Computed values

| Crystal | Space group | Case | Functional | Remark | Surface energy [J/m2] |
|---|---|---|---|---|---|
| MoHfCN | P3m1, trigonal | (112̄0)-oriented surface, 8.8 Å thick film | MACE-MPA-0 (machine-learned potential) | - | 2.1 |
| CSi2 | Imm2 | (100) surface, 8.0 Å film | PET-OMat-S (machine-learned potential) | - | 1.6 |
| Ru2Pt | C2/m | (110) surface, 5.2 Å film | DFT (r2SCAN) | doubtful: it includes the strain energy of another functional's geometry | 2.8 |
| anosovite-type Ta₃N₅ | - | (001)-oriented surface, 20.7 Å thick film | DFT (PBE) | - | 1.6 |